Calculations on CoPdPt6Ge4 (space group No. 6) with GGA-PBEsol yield a mean distance d_avg of the 11 nearest atoms from the Co site of 2.775 Å.